dissociation of adsorbed IrCl₃ into adsorbed IrCl₂ and Cl on C₂H₅-precovered Ir(111) (4.8 C₂H₅ per nm²), supercell area of 1.03 nm²; harmonic transition-state theory on rev-vdW-DF2 (remark: this method missed its lab check on clean surfaces' barriers; the layer rearranges into a higher form than its reference, and a lower one may exist; may be too fast, as any rise to the separated fragments isn't counted); base-10 logarithm of the forward reaction rate constant in s⁻¹ at 200 °C 9.1; base-10 logarithm of the forward reaction rate constant in s⁻¹ at 300 °C 9.8; base-10 logarithm of the forward reaction rate constant in s⁻¹ at 400 °C 10.2; log10(reaction probability per collision from the gas) at 300 °C, site blocking by the layer ignored 0.0
bond cleavage in adsorbed CH₃C(CH₂)CH₃ yielding CH₃C(CH)CH₃* + H* on the Mo/Si termination of tetragonal MoSi₂(110); harmonic transition-state theory on RPBE//rev-vdW-DF2 (remark: the reactant is unbound in this method, so this means little); base-10 logarithm of the forward reaction rate constant in s⁻¹ at 200 °C 7.9; base-10 logarithm of the forward reaction rate constant in s⁻¹ at 300 °C 8.9; base-10 logarithm of the forward reaction rate constant in s⁻¹ at 400 °C 9.6
dissociation of adsorbed Al(CH₃)Cl into Al(CH₃)* and Cl* on Al-terminated NiAl(100); harmonic transition-state theory on rev-vdW-DF2 (remark: this method missed its lab check on barriers); base-10 logarithm of the forward reaction rate constant in s⁻¹ at 200 °C 11.9; base-10 logarithm of the forward reaction rate constant in s⁻¹ at 300 °C 12.1; base-10 logarithm of the forward reaction rate constant in s⁻¹ at 400 °C 12.3; common logarithm of the rate constant of the back reaction in s⁻¹ per site, at 300 °C and unit coverages 7.0
dissociation step Mo(CH₂CHCH₂)₄(ad) → Mo(CH₂CHCH₂)₃(ad) + CH₂CHCH₂(ad) on Mo(110) precovered with 2.9 × 10¹⁴ CH₂CHCH₂/cm², supercell area of 1.75 nm²; harmonic transition-state theory on optB88-vdW//rev-vdW-DF2 (remark: the same calculation in rev-vdW-DF2 missed its lab check on clean surfaces' barriers; the layer rearranges into a higher form than its reference, and a lower one may exist; the search may have missed a lower arrangement of the layer; no saddle, and the path may rise further; may be too fast, as any rise to the separated fragments isn't counted); base-10 logarithm of the forward reaction rate constant in s⁻¹ at 200 °C 9.7; base-10 logarithm of the forward reaction rate constant in s⁻¹ at 300 °C 10.3; base-10 logarithm of the forward reaction rate constant in s⁻¹ at 400 °C 10.7
(CH₃)₂NNH₂(a) → N(CH₃)₂(a) + NH₂(a) on Ru(0001) precovered with 9.8 × 10¹⁴ CO/cm², supercell area of 1.02 nm²; harmonic transition-state theory on RPBE//rev-vdW-DF2 (remark: the layer rearranges into a higher form than its reference, and a lower one may exist; may be too fast, as any rise to the separated fragments isn't counted; the reactant is unbound in this method, so this means little); base-10 logarithm of the forward reaction rate constant in s⁻¹ at 200 °C 2.0; base-10 logarithm of the forward reaction rate constant in s⁻¹ at 300 °C 4.0; base-10 logarithm of the forward reaction rate constant in s⁻¹ at 400 °C 5.5
reaction Rh(acac)(cod)* + O* → Rh(cod)* + CH3C(O)2CHC(CH3)O* on Rh(111) precovered with 7.6 O per nm², 1.57 nm² cell, acac: acetylacetonate, cod: 1,5-cyclooctadiene; harmonic transition-state theory on optB88-vdW//rev-vdW-DF2 (remark: the same calculation in rev-vdW-DF2 missed its lab check on clean surfaces' barriers; the layer rearranges into a higher form than its reference, and a lower one may exist; the layer has a lower arrangement that the search missed; the barrier may be too high, as the path starts above the reactants' lowest state; the search may have missed a lower arrangement of the layer; the barrier may be too low, as DFT didn't follow the whole path; DFT didn't follow the whole path; may be too fast, as any rise to the separated fragments isn't counted); log10 of the forward reaction rate per site in s⁻¹ at unit coverages and 200 °C -6.8; log10 of the forward reaction rate per site in s⁻¹ at unit coverages and 300 °C -3.6; log10 of the forward reaction rate per site in s⁻¹ at unit coverages and 400 °C -1.3
CH₃CC* → CH₂CC* + H* on Co/Si-terminated CoSi₂(110); harmonic transition-state theory on RPBE//rev-vdW-DF2; base-10 logarithm of the forward reaction rate constant in s⁻¹ at 200 °C -1.3; base-10 logarithm of the forward reaction rate constant in s⁻¹ at 300 °C 1.1; base-10 logarithm of the forward reaction rate constant in s⁻¹ at 400 °C 2.7; common logarithm of the rate constant of the back reaction in s⁻¹ per site, at 300 °C and unit coverages 4.6